1. BCl3 adsorbed on AlN(10-10), with one NH2 on each top Al and one H on each top N, coverage 1.08 per nm², intact: r2SCAN+rVV10 length of the shortest adsorbate-to-surface B-N bond 1.58 Å, smallest H-acceptor separation among surface-donated N-H···Cl hydrogen bonds 2.33 Å, largest Δd(B-Cl) on adsorption 0.132 Å